Calculated properties

crystal & symmetry & system & method & remark & result & experiment \\
\hline
BaSnO2 (010) surface & P21/c & 16.4-Å-thick slab & GGA-PBE & - & calculated electronic band gap 2.02 eV & - \\
rock-salt InN & Fm-3m & neutral N vacancy, 32-atom cell & GGA-PBEsol & - & average outward movement of the atoms coordinating the defect site 0.017 Å; greatest distance moved by any host atom 0.017 Å & - \\
B2 NiAl & Pm-3m & (110) surface, 10.1 Å film & EAM (force field) & - & surface energy 1.23 J/m² & - \\
Li2TaPO6 & R3 & - & LDA & - & calculated largest E_g near the Fermi energy 3.640 eV; calculated ε(lowest unoccupied) − ε(highest occupied) 3.640 eV & - \\
Sc2InN3 & I4/mmm & (110) surface, 6.8 Å film & SevenNet-0 (machine-learned potential) & - & surface energy 0.94 J/m² & - \\
AlBN2 (11-20) surface & P3m1 & 12.8-Å-thick slab & GGA-PBE & doubtful: it includes the strain energy of another functional's geometry & surface energy 0.44 J/m² & - \\
trigonal barium disilicide (11-20) surface & P-3m1 & 12.2-Å-thick slab & GGA-PBE & - & DOS within ~0.2 eV of E_F 0.310 states/eV per atom & - \\
ordered Cs2Na1.5Li0.5SiO4 & P1 & - & TPSS & doubtful: it includes the strain energy of another functional's geometry & E_mix (ref. Cs2Li2SiO4 and Cs2Na2SiO4, both P-1) 7.758 meV/atom & - \\
Ca6O4SeS & P-3m1 & neutral calcium vacancy (next to 3 O and 3 S), 36-atom host supercell, chemical potentials taken from the elemental phases & GGA-PBEsol & - & ΔE_f 5.44 eV & - \\
CuO & P42/mmc & - & GGA-PBE & - & formation enthalpy -0.57 eV/atom & CuO (tenorite, C2/c): formation enthalpy = -37.6 kcal/mol (298 K) \\
Hf2PSeSCl & - & sheet & HSE & doubtful: it includes the strain energy of another functional's geometry & mixing energy relative to isostructural Hf2PS2Cl and Hf2PSe2Cl sheets -2.398 meV/atom & - \\
WVSe3S & - & ultrathin sheet & r²SCAN & - & formation enthalpy -0.73 eV/atom & - \\
HfPt2Se6 & C2/m & ultrathin sheet, number of layers: 2 & PBE+D3(BJ) & - & electron affinity 4.62 eV & - \\
MgTiB4 (11-20) surface & P6/mmm & 4.5-Å-thick slab & LDA & - & surface energy 3.71 J/m² & - \\
TiNiCd & P-62m & - & r²SCAN & doubtful: it relaxed to a cell whose proportions differ from the given one's by over 8% & DOS within ~0.4 eV of E_F 0.951 states/eV per atom & - \\
face-centered cubic cobalt & - & substitutional gold dopant, 1/27 substitution & GGA-PBE & - & DOS within ~0.4 eV of E_F 1.109 states/eV per atom; spin polarisation of the electronic states near the Fermi level -69.43 %; largest local magnetic moment (spin contribution) 1.700 μB & - \\